Calculated properties

Within r²SCAN, ZnPtRuHf (F$\bar{4}$3m) is found to have a number of electrons in occupied 5d states per Hf atom of 3.1, a Hf 5d-band center vs. E$_{F}$ (occupied states) of -3.48 eV, a number of electrons in occupied 4d states per Ru atom of 7.6, a Ru 4d-band center vs. E$_{F}$ (occupied states) of -2.35 eV, a number of electrons in occupied 5d states per Pt atom of 8.9 and a Pt 5d-band center vs. E$_{F}$ (occupied states) of -4.45 eV. C$_{22}$H$_{34}$Cu$_{2}$I$_{2}$O$_{4}$S$_{4}$ (C2/m) was studied in r²SCAN+rVV10, where its number of electrons in occupied 3d states per Cu atom equals 9.8, its Cu 3d-band center vs. VBM (occupied states) equals -1.37 eV, its number of electrons in occupied 1s states per H atom equals 0.7, its H 1s-band center vs. VBM (occupied states) equals -6.43 eV, its number of electrons in occupied 2p states per C atom equals 2.8 and its C 2p-band center vs. VBM (occupied states) equals -6.35 eV.